Computed values

- Hf4N (space group Cmce): DFT (r2SCAN) density 13.05 g/cm³, energy above competing phases 4 meV/atom, cohesive energy 6.89 eV/atom, states at Fermi level 0.44 per eV per atom
- tetragonal B2CS (space group I-42d): r2SCAN+rVV10 density 3.10 g/cm³, energy above competing phases 53 meV/atom, cohesive energy 6.08 eV/atom
- tetragonal CrHf7Zr8O32 (space group I-42m): DFT (r2SCAN) density 7.97 g/cm³, energy above competing phases 53 meV/atom, cohesive energy 7.46 eV/atom
- ZrMnGe (space group Pnma): DFT (r2SCAN) density 7.10 g/cm³, energy above competing phases 6 meV/atom, cohesive energy 4.97 eV/atom, states at Fermi level 0.26 per eV per atom
- BaSrHf2O6 (space group Fm-3m): DFT (r2SCAN) density 7.88 g/cm³, energy above competing phases 23 meV/atom, cohesive energy 6.99 eV/atom
- Sr13Mn8O30 (space group P-1): r2SCAN+U density 4.97 g/cm³, energy above competing phases 47 meV/atom
- NbAs (space group P-6m2): DFT (r2SCAN) density 7.92 g/cm³, energy above competing phases 6 meV/atom, cohesive energy 5.44 eV/atom, states at Fermi level 0.18 per eV per atom [lab value: NbAs (tetragonal, I41md): density 7.93 g/cm³]
- orthorhombic Sc6SbS4 (space group Cmcm): DFT (r2SCAN) density 4.05 g/cm³, energy above competing phases 20 meV/atom, cohesive energy 5.27 eV/atom, states at Fermi level 0.65 per eV per atom
- tetragonal MgBe7Sn8Sb16 (space group I-4): HSEsol density 5.54 g/cm³, energy above competing phases 15 meV/atom
- LiMgAu (space group P3m1): DFT (r2SCAN) density 7.53 g/cm³, energy above competing phases -2 meV/atom, cohesive energy 2.74 eV/atom, states at Fermi level 0.31 per eV per atom
- Y2NiF8 (space group C2/m): r2SCAN+U density 4.51 g/cm³, energy above competing phases 49 meV/atom
- CaFeO3 (space group Pnma): DFT (r2SCAN) density 4.54 g/cm³, energy above competing phases -27 meV/atom, cohesive energy 5.33 eV/atom, states at Fermi level 0.18 per eV per atom
- hexagonal YCo4B (space group P6/mmm): DFT (r2SCAN) density 7.54 g/cm³, energy above competing phases 57 meV/atom, cohesive energy 5.08 eV/atom, states at Fermi level 0.57 per eV per atom
- PrPO4 (space group P21/c): r2SCAN+rVV10 density 5.29 g/cm³, energy above competing phases -255 meV/atom
- hcp Y: DFT (r2SCAN) density 4.38 g/cm³, cohesive energy 4.12 eV/atom, states at Fermi level 0.857 per eV per atom [lab value: density 4.469 g/cm³ (hcp, 300 K), cohesive energy 424.7 kJ/mol (sublimation enthalpy at 298 K)]
- cubic NbW7 (space group Im-3m): DFT (r2SCAN) density 17.79 g/cm³, energy above competing phases 2 meV/atom, cohesive energy 7.81 eV/atom, states at Fermi level 0.38 per eV per atom
- defect chalcopyrite HgGa2Se4 (space group I-4): r2SCAN+rVV10 density 6.10 g/cm³, cohesive energy 3.11 eV/atom [lab value: density 6.185 g/cm³ (tetragonal, X-ray density)]
- hexagonal NaPt3B (space group P6/mmm): DFT (r2SCAN) density 13.91 g/cm³, energy above competing phases -70 meV/atom, cohesive energy 5.37 eV/atom, states at Fermi level 0.27 per eV per atom
- double perovskite Ca2ScTaO6: DFT (PBEsol) density 5.54 g/cm³, energy above competing phases -27 meV/atom
- triclinic Ag8Zn3Sc4VF28 (space group P-1): DFT (r2SCAN) density 4.93 g/cm³, energy above competing phases 66 meV/atom, cohesive energy 4.36 eV/atom
- Ba2SiS4 (space group P21/m): DFT (r2SCAN) density 3.74 g/cm³, energy above competing phases -41 meV/atom, cohesive energy 4.82 eV/atom [lab value: Ba2SiS4 (orthorhombic, Pnma): density 3.93 g/cm³ (X-ray density)]
- tetragonal LiAcN (space group P4/nmm): DFT (r2SCAN) density 6.46 g/cm³, energy above competing phases -24 meV/atom, cohesive energy 4.18 eV/atom, states at Fermi level 0.33 per eV per atom
- L21 Au2ZrIn: DFT (r2SCAN) density 12.84 g/cm³, energy above competing phases 29 meV/atom, cohesive energy 4.26 eV/atom, states at Fermi level 0.31 per eV per atom
- Sr7PbCu8O16 (space group I4/mmm): r2SCAN+U density 6.19 g/cm³
- thortveitite-type In2Ge2O7: DFT (r2SCAN) density 5.64 g/cm³, energy above competing phases 12 meV/atom, cohesive energy 4.75 eV/atom
- tetragonal ScNi3Pt4 (space group I4/mmm): DFT (r2SCAN) density 14.85 g/cm³, energy above competing phases 99 meV/atom, cohesive energy 5.59 eV/atom, states at Fermi level 0.81 per eV per atom
- Sr2CuGeSi2 (space group Fmmm): DFT (r2SCAN) density 4.42 g/cm³, energy above competing phases 0 meV/atom, cohesive energy 4.02 eV/atom, states at Fermi level 0.12 per eV per atom
- tetragonal Ca12Fe8Zr8Si3CO48 (space group I-4): r2SCAN+U density 4.21 g/cm³, energy above competing phases 25 meV/atom
- hexagonal YMn6Sn6 (space group P6/mmm): DFT (r2SCAN) density 7.28 g/cm³, energy above competing phases 3 meV/atom, cohesive energy 3.48 eV/atom, states at Fermi level 0.58 per eV per atom
- monoclinic V2O3: r2SCAN+U density 4.91 g/cm³, energy above competing phases -47 meV/atom [lab value: V2O3 (corundum, R-3c): density 4.87 g/cm³ (given as specific gravity)]
- monoclinic Pd6Au3Te (space group P2_1/m): DFT (r2SCAN) density 13.66 g/cm³, energy above competing phases 3 meV/atom, cohesive energy 3.89 eV/atom, states at Fermi level 0.40 per eV per atom
- cubic NiP2: DFT (r2SCAN) density 4.98 g/cm³, energy above competing phases 10 meV/atom, cohesive energy 4.23 eV/atom, states at Fermi level 0.06 per eV per atom [lab value: density 4.86 g/cm³ (pyrite, 298 K)]